Q: What does hybrid DFT (HSE06) give for amorphous Se63Ge37 (remark: a learned potential made the glass)?
A: The computed gap without tail states is 2.16 eV.

Task: estimate the r²SCAN+D3 result for amorphous S85Ge15 (remark: a learned potential made the glass).
Answer: computed gap without tail states 2.49 eV

Q: What does hybrid DFT (HSE06) give for amorphous As40Te60 (remark: a learned potential made the glass)?
A: The computed gap without tail states is 1.29 eV.

Q: What does hybrid DFT (HSE06) give for amorphous Se55Ge31Sb14 (remark: a learned potential made the glass)?
A: The computed gap without tail states is 1.92 eV.

Q: What does hybrid DFT (HSE06) give for amorphous Te52As48 (remark: a learned potential made the glass)?
A: The computed gap without tail states is 1.31 eV.

Task: estimate the hybrid DFT (HSE06) result for amorphous Te34.4As27Ge18Sb13Se7.6 (remark: a learned potential made the glass).
Answer: computed gap without tail states 1.40 eV

Q: What does r²SCAN+D3 give for amorphous Te32.8As27Si19Ge14Se7.2 (remark: a learned potential made the glass)?
A: The computed gap without tail states is 1.20 eV.

Task: estimate the hybrid DFT (HSE06) result for amorphous Sb25Te75 (remark: a learned potential made the glass).
Answer: computed gap without tail states 1.09 eV

Q: What does hybrid DFT (HSE06) give for amorphous S52.3Te25.7Ge22 (remark: a learned potential made the glass)?
A: The computed gap without tail states is 2.13 eV.

Task: estimate the r²SCAN+D3 result for amorphous S37.4As27Ge18Si13Se4.6 (remark: a learned potential made the glass).
Answer: computed gap without tail states 1.88 eV

Q: What does r²SCAN+D3 give for amorphous Se70.1Ge16.5S13.4 (remark: a learned potential made the glass)?
A: The computed gap without tail states is 1.84 eV.

Task: estimate the hybrid DFT (HSE06) result for amorphous Sb20Ge17As11Se52 (remark: a learned potential made the glass).
Answer: computed gap without tail states 1.86 eV

Q: What does hybrid DFT (HSE06) give for amorphous Ge18Sb9Si9S64 (remark: a learned potential made the glass)?
A: The computed gap without tail states is 3.11 eV.

Task: estimate the hybrid DFT (HSE06) result for amorphous S82Si18 (remark: a learned potential made the glass).
Answer: computed gap without tail states 3.53 eV

Q: What does hybrid DFT (HSE06) give for amorphous Se64.5As24Si11.5 (remark: a learned potential made the glass)?
A: The computed gap without tail states is 2.52 eV.

Task: estimate the r²SCAN+D3 result for amorphous Te56.6As31Se12.4 (remark: a learned potential made the glass).
Answer: computed gap without tail states 1.06 eV